First-principles data

[r²SCAN+rVV10] SiO2(101) (P41212)/1L-WS2 junction (remark: this method missed its lab check): electronic permittivity of the film along the normal = 2.25
[r²SCAN with HSE06 band edges] C49-TiSi2 on AlGaAs2(001) (remark: this method failed a lab check: a barrier's change between two contacts on one III–V crystal; this method failed a lab check: a barrier's change between two nitrides or other such compounds on Si or Ge): electron barrier = 1.09 eV, hole barrier = 0.65 eV
[r²SCAN+rVV10 with HSE06 band edges] BaAl2O4(0001) (P6322) covered by La2SiO5(010) (P21/c): valence offset (film less substrate) = 0.10 eV, conduction offset (film less substrate) = 0.70 eV
[r²SCAN+rVV10 with HSE06 band edges] C(100) (Fd-3m) covered by Cu3VSe4(100) (P-43m): valence offset (film less substrate) = 0.66 eV, conduction offset (film less substrate) = -2.94 eV
[r²SCAN+rVV10 with HSE06 band edges] TmOI(001) (P4/nmm) covered by Y3Ge5(010) (Fdd2) (remark: this method failed a lab check: a barrier's change between two metals on one substrate; 4f levels left out): electron barrier = 0.61 eV, hole barrier = 3.40 eV
[r²SCAN] crystalline W3MoC4 on amorphous HfO2 with 2 O/nm² between them (remark: a learned potential made the glass): work function of the parted electrode = 5.272 eV, unrelaxed work of separation = 2.780 J/m²
[r²SCAN] Pd on InAlAs2(001): interface energy = -1.34 J/m²
[r²SCAN+rVV10 with HSE06 band edges] Cu2O(110) (Pn-3m) covered by NbO(110) (Pm-3m) (remark: this method failed a lab check: a barrier's change between two metals on one substrate): electron barrier = 0.36 eV, hole barrier = 1.59 eV
[r²SCAN+rVV10] La2SiO5(100) (P21/c)/WSi2(001) (I4/mmm) junction (remark: an idealized interface; this method failed its lab check): inverse interface capacitance with frozen ions = -0.6 m²/F, added equivalent oxide thickness with frozen ions = -0.2 Å
[r²SCAN+rVV10] GaP(110) (F-43m)/TlI(001) (Cmcm) junction: work of separation = 0.50 J/m², shortest distance across = 2.70 Å, interface dipole = 0.86 eV
[r²SCAN+rVV10] Sb(0001) (R-3m)/AlSb(110) (F-43m) junction: shortest distance across = 2.70 Å, interface dipole = -0.33 eV
[r²SCAN+rVV10] CuInO2(01-12) (R-3m)/4H SiC(10-10) junction: work of separation = 2.53 J/m², shortest distance across = 1.64 Å, interface dipole = -1.29 eV
[r²SCAN+rVV10] PbSe(110) (Fm-3m)/GdAlO3(001) (Pnma) junction: work of separation = 0.63 J/m², shortest distance across = 2.53 Å, interface dipole = -0.11 eV
[dielectric-dependent PBE0] a-Dy0.7Zr0.3O1.41N0.16/InSb stack (remark: a learned potential made the glass; this method failed its lab check; 4f levels left out): calculated insulator gap = 4.622 eV
[r²SCAN+rVV10 with HSE06 band edges] Au(001) on top of polar orthorhombic hafnia-type ZrO2(110): electron barrier = 2.80 eV; vs experiment: Au on ZrO2: Schottky barrier for electrons 3.5 eV (ALD film on (100) Si, internal photoemission)
[r²SCAN] crystalline Ti3AlC4 on amorphous Al2O3 (remark: a learned potential made the glass): work function of the parted electrode = 4.337 eV, unrelaxed work of separation = 3.052 J/m²
[r²SCAN+rVV10 with HSE06 band edges] Pm-3m YAg(110) on P21/c Ba2TiO4(010) (remark: this method failed a lab check: a barrier's change between two metals on one substrate): electron barrier = 1.79 eV, hole barrier = 3.97 eV
[r²SCAN+rVV10] TiN(001) on top of CaO(001) (remark: this method failed a lab check: a work of adhesion's change between two substrates): work of separation = 0.63 J/m², work of adhesion (at most twice the metal's surface energy) = 0.63 J/m², contact angle = 130 degrees
[r²SCAN+rVV10] HfO2(010) (Pbca)/HfSe3(001) (P21/m) junction: work of separation = 0.39 J/m², shortest distance across = 2.91 Å, interface dipole = 0.87 eV
[a dielectric-dependent hybrid with spin–orbit coupling] β-Ga2O3/β-AlGaO3 on β-Al0.75Ga1.25O3(001) (remark: this method failed a lab check: barrier for holes): hole barrier from the first layer into the second = 0.099 eV
[r²SCAN+rVV10 with HSE06 band edges] Sr2GeSe4(010) (Ama2) covered by KSmS2(0001) (R-3m) (remark: 4f levels left out): valence offset (film less substrate) = 0.23 eV, conduction offset (film less substrate) = 0.69 eV
[dielectric-dependent PBE0] a-Si0.7Y0.3O1.85/4H-SiC stack (remark: a learned potential made the glass): calculated insulator gap = 7.810 eV
[dielectric-dependent PBE0] a-SnO2/Ge stack (remark: a learned potential made the glass; this method failed its lab check): calculated insulator gap = 2.889 eV
[r²SCAN+rVV10 with HSE06 band edges] I4mm Pb2ZrTiO6(110) [perovskite (100)] on Fm-3m CaS(100): valence offset (film less substrate) = -1.02 eV